Calculated properties

| crystal | symmetry | case | functional | remark | result |
|---|---|---|---|---|---|
| RuCu3Al3 | R3m, #160 | under uniaxial strain of -1% in the [11-20] direction | r2SCAN | - | DOS within ~0.2 eV of E_F 0.527 states/eV per atom; total energy per atom referenced to zero strain 0.348 meV per atom; uniaxial stress (tension positive) -1.016 GPa |
| Nb4Ge3 | I4/mmm, #139 | - | PBEsol | - | DOS within ~0.2 eV of E_F 0.583 states/eV per atom |
| PdIn5 | P4/mmm | +1.5% uniaxial strain along [110], other dimensions held | optB88-vdW | - | DOS within ~0.2 eV of E_F 0.378 states/eV per atom |
| Ti2GeN | R-3m, #166 | - | r2SCAN+SOC | - | DOS within ~0.2 eV of E_F 0.611 states/eV per atom; Fermi-surface average of v_F 4.136 10⁵ m/s |
| NbCo4Al | F-43m, #216 | - | r2SCAN | - | DOS within ~0.2 eV of E_F 1.169 states/eV per atom; isotropic shear modulus μ (Hill approximation) 99.49 GPa; Young's modulus E in the Hill approximation 262.2 GPa; elastic stiffness c11 349.7 GPa; elastic stiffness c12 184.7 GPa; elastic stiffness c44 112.8 GPa |
| FePtB2 | Amm2 | on the lattice of FeCoB2 | AM05 | - | DOS within ~0.2 eV of E_F 0.481 states/eV per atom; Fermi-surface average of v_F 3.065 10⁵ m/s; spin polarization P close to the Fermi level -23.04 %; maximum site-projected spin moment 0.491 Bohr magnetons |
| Cu2PbS2Te | Imm2, #44 | - | mBEEF | - | DOS within ~0.2 eV of E_F 0.736 states/eV per atom |
| Pt2NiSi3 | R3m, #160 | -3% biaxial (11-20) strain at constant perpendicular cell length | HSE06 | - | DOS within ~0.2 eV of E_F 0.277 states/eV per atom; total energy per atom referenced to zero strain 35.18 meV per atom; average in-plane stress (σ_xx + σ_yy)/2 (tensile > 0) -13.26 GPa |
| Ni2PtAl3 | P3m1 | -1% biaxial strain in the (10-10) plane | rVV10 | - | DOS within ~0.2 eV of E_F 0.522 states/eV per atom; total energy per atom referenced to zero strain 1.940 meV per atom; average in-plane stress (σ_xx + σ_yy)/2 (tensile > 0) -2.375 GPa |
| Ir2AgZn5 | I4/mmm, #139 | +1% strain along the [100] axis, no transverse cell relaxation | PBEsol | - | DOS within ~0.2 eV of E_F 0.389 states/eV per atom; total energy per atom referenced to zero strain 1.084 meV per atom; uniaxial stress (tension positive) 2.696 GPa |
| Ga5SeS4 | Immm | - | PBEsol | - | DOS within ~0.2 eV of E_F 0.414 states/eV per atom |
| Np | P4/nmm, #129 | +3% biaxial (001) strain at constant perpendicular cell length | HSE06 | - | DOS within ~0.2 eV of E_F 1.288 states/eV per atom; total energy per atom referenced to zero strain 69.88 meV per atom; average in-plane stress (σ_xx + σ_yy)/2 (tensile > 0) 19.02 GPa |
| Co3Ni4 | I4/mmm, #139 | at 4 GPa | r2SCAN | - | DOS within ~0.2 eV of E_F 0.883 states/eV per atom; spin polarization P close to the Fermi level -71.81 %; maximum site-projected spin moment 1.896 Bohr magnetons |
| Zr2Ti2C3N | R-3m, #166 | - | PBEsol | - | DOS within ~0.2 eV of E_F 0.245 states/eV per atom |
| cubic Laves phase NbCr2 | - | +2% strain along the [110] axis, no transverse cell relaxation | PBEsol | - | DOS within ~0.2 eV of E_F 1.179 states/eV per atom; total energy per atom referenced to zero strain 4.822 meV per atom; uniaxial stress (tension positive) 6.486 GPa |
| TaRu2In | Fm-3m | - | r2SCAN | doubtful: the average over energy may be far from the value at the Fermi level itself, and can even change the other way | DOS within ~0.2 eV of E_F 0.128 states/eV per atom |
| InBN2 | P-6m2, #187 | in the GaBN2 lattice | LDA | - | DOS within ~0.2 eV of E_F 0.211 states/eV per atom; Fermi-surface average of v_F 4.174 10⁵ m/s |
| TaW7 | P4/mmm, #123 | biaxial ε_∥ = +2%, (100) plane | r2SCAN | - | DOS within ~0.2 eV of E_F 0.353 states/eV per atom; total energy per atom referenced to zero strain 20.27 meV per atom; average in-plane stress (σ_xx + σ_yy)/2 (tensile > 0) 9.496 GPa |
| Zr2PdCu | P4/mmm, #123 | under uniaxial strain of -1% in the [110] direction | PBEsol | - | DOS within ~0.2 eV of E_F 1.078 states/eV per atom; Fermi-surface average of v_F 3.314 10⁵ m/s; total energy per atom referenced to zero strain 0.378 meV per atom; uniaxial stress (tension positive) -0.825 GPa |
| FeSi2 | Fm-3m, #225 | - | LDA | - | DOS within ~0.2 eV of E_F 0.846 states/eV per atom; Fermi-surface average of v_F 4.274 10⁵ m/s |
| Pd2Pt6In | Imm2, #44 | biaxial ε_∥ = +2.25%, (100) plane | HSE06 | - | DOS within ~0.2 eV of E_F 0.652 states/eV per atom; total energy per atom referenced to zero strain 4.828 meV per atom; average in-plane stress (σ_xx + σ_yy)/2 (tensile > 0) 2.543 GPa |
| HoNiBi | F-43m | - | HSE06 | - | DOS within ~0.2 eV of E_F 1.629 states/eV per atom; spin polarization P close to the Fermi level -83.17 %; maximum site-projected spin moment 3.514 Bohr magnetons |
| Cu5Zn4In | P4/mmm, #123 | - | LDA | - | DOS within ~0.2 eV of E_F 0.224 states/eV per atom |
| BaGa2SnO6 | P4/mmm, #123 | - | r2SCAN | - | DOS within ~0.2 eV of E_F 0.301 states/eV per atom |
| Sr3PtAl2InGe2 | Amm2, #38 | - | PBEsol | - | DOS within ~0.2 eV of E_F 0.405 states/eV per atom |
| WPd8 | I4/mmm, #139 | - | WC | - | DOS within ~0.2 eV of E_F 0.779 states/eV per atom |
| NiCoGe | P63/mmc, #194 | - | r2SCAN | - | DOS within ~0.2 eV of E_F 0.762 states/eV per atom |
| V5RuFe4 | P4/mmm, #123 | - | MGGAC | doubtful | DOS within ~0.2 eV of E_F 0.935 states/eV per atom; spin polarization P close to the Fermi level 33.47 %; maximum site-projected spin moment 2.025 Bohr magnetons |
| Nb3MoCo3Al | P-6m2, #187 | - | PBEsol | - | DOS within ~0.2 eV of E_F 0.823 states/eV per atom |
| ScCuO3 | R-3c, #167 | in the GdCuO3 lattice | WC | - | DOS within ~0.2 eV of E_F 0.312 states/eV per atom |
| MoRuCo | P63/mmc, #194 | - | LDA | doubtful: the average over energy may be far from the value at the Fermi level itself, and can even change the other way | DOS within ~0.2 eV of E_F 0.661 states/eV per atom |
| MoNi5Al4 | P4/mmm, #123 | biaxial ε_∥ = +0.5%, (001) plane | LDA | - | DOS within ~0.2 eV of E_F 0.606 states/eV per atom |